According to r²SCAN+rVV10 with HSE06 band edges, P63/mmc NiSb(0001) on I41/amd ScVO4(101) (remark: this method failed a lab check: a barrier's change between two metals on one substrate) has a Schottky barrier to the conduction band of 0.338 eV and a Schottky barrier to the valence band of 3.80 eV.
According to r2SCAN, the (102) surface of Pr2InH2 (space group I4/mmm) has a surface energy per unit area of 1.04 J m⁻².
At the r²SCAN+rVV10 level, Al₂TiO₅(010) on ZnSe(110) shows a work of separation per unit area of 0.370 J m⁻², a minimum interfacial distance of 2.09 Å and an interface dipole barrier of 0.331 eV.
According to r²SCAN+rVV10, TlBiS₂(101̄1) on SnO₂(100) has a work of separation per unit area of 0.550 J m⁻², a minimum interfacial distance of 2.60 Å and an interface dipole barrier of -1.75 eV.
According to r²SCAN+rVV10, NiSb(101̄0) on YCuO₂(101̄0), coincidence cell 2 (remark: this method failed a lab check: work of separation) has a work of separation per unit area of 0.527 J m⁻².
According to r²SCAN+rVV10 with HSE06 band edges, cubic GaN(110) grown on tetragonal BaTiO₃(110) has an E_v(GaN) - E_v(BaTiO₃) of 1.63 eV and an E_c(GaN) - E_c(BaTiO₃) of 1.35 eV.
At the r2SCAN level, TiAlN₂ (space group P4/mmm, No. 123) shows an enthalpy of formation of -1.52 eV/atom.
According to r²SCAN+rVV10, Cu(100) on Co₂Si(001), coincidence cell 3 has a work of separation per unit area of 3.27 J m⁻², a minimum interfacial distance of 2.21 Å and a junction contact potential of -0.194 eV.
According to r²SCAN+rVV10, YNiBi(110) on Y₂SiO₅(201̄), coincidence cell 2 has a work of separation per unit area of 1.11 J m⁻², a minimum interfacial distance of 2.05 Å and an interface dipole barrier of 1.23 eV.
At the r²SCAN+rVV10 with HSE06 band edges level, Pnnm OsP2(010) on P3121 BeF2(10-10) shows an E_v(OsP₂) - E_v(BeF₂) of 5.12 eV and an E_c(OsP₂) - E_c(BeF₂) of -4.57 eV.
According to r²SCAN+rVV10 with HSE06 band edges, a PaAs(100) contact on BP(100) (remark: this method failed a lab check: a barrier's change between two metals on one substrate) has a Schottky barrier to the conduction band of 1.18 eV and a Schottky barrier to the valence band of 0.772 eV.
According to r²SCAN+rVV10, Pmn21 Cu3PSe4(110) on P63mc GaN(10-10) has a work of separation per unit area of 0.825 J m⁻², a minimum interfacial distance of 1.90 Å and an interface dipole barrier of 0.214 eV.
According to r²SCAN+rVV10, HoAs(100) on Mo₂C(111) has a work of separation per unit area of 2.38 J m⁻², a minimum interfacial distance of 2.40 Å and a junction contact potential of -0.119 eV.
At the r²SCAN+rVV10 with HSE06 band edges level, a Rh(100) contact on SrWO₄(001) (remark: this method failed a lab check: a barrier's change between two metals on one substrate) shows a Schottky barrier to the conduction band of 2.00 eV and a Schottky barrier to the valence band of 3.95 eV.
According to r²SCAN+rVV10, 1L-WSSe (S side down)/Cu(111) has a rigid work of separation of 0.805 J m⁻², an interfacial spacing of 2.43 Å, a WF of the contact of 5.04 eV and a vacuum level shift on adding the 2D layer of -1.28 eV.
According to r²SCAN+rVV10, Pbam Ru5Si3(110) on Fm-3m Co2FeAl(110) has a work of separation per unit area of 4.89 J m⁻², a minimum interfacial distance of 2.30 Å and a junction contact potential of -0.0336 eV.